First-principles data

With RPBE, we obtain for Cu self-diffusion along the coincidence interface of Cu(111) with O-terminated α-Al2O3(0001) (periodic interface cell with 13:4 surface cells, 13.9° between the lattices, Al2O3 strain -4.2% × -4.2%) (remark: the same calculation in r2SCAN missed its lab check; an idealized interface; may depend on the cell's width; not relaxed in its magnetic state) a formation energy of a Cu vacancy, E_f^vac of 0.41 eV and an E_f(Cu_i) of 1.07 eV.